When monoclinic AlKF₄ (P2₁/m) is calculated with HSE, the computed direct band gap is 9.42 eV.
We ran HSE on tetragonal In₂CuPS₂ (I4̄m2) and found that its computed direct band gap is 0.91 eV and its computed band gap in the presence of spin-orbit coupling is 0.91 eV.